compound	space group	theory	energy of formation [eV/atom]
ZrMoTe4	P-6m2	rVV10	-0.4
Cu2InScO4	P-3m1	r2SCAN meta-GGA	-2.0